First-principles data

a-GaZnO (Ga:Zn = 2:1), O atom (bonded to 3 Ga; 2.47 Å from the defect) at interstitial H (charge -1; as H on metal; nearest metals Ga at 1.6 Å, Zn at 1.8 Å, Ga at 2.9 Å, Ga at 3.2 Å and Zn at 3.2 Å); r2SCAN meta-GGA (remark: not checked against measurements; a learned potential made the glass; usually not the lowest form at this charge; without the cell's charged background, about 0.2 eV higher per unit of positive charge; with the core hole its sign may differ); initial-state contribution to the O 1s binding energy shift from the average over O atoms in the defect-free film -0.30 eV; initial-state oxygen 1s core-electron binding energy minus that of the same atom without the defect -0.66 eV